Computed values

thorium at the Σ5 (001) twist grain boundary in face-centered cubic iridium, solute coverage of one atom per 0.74 nm² / DFT-PBEsol (remark: the same calculation in r2SCAN missed its lab check) / minimum segregation energy over all sites, relative to a substitutional site in bulk Ir (negative if bound) -2.20 eV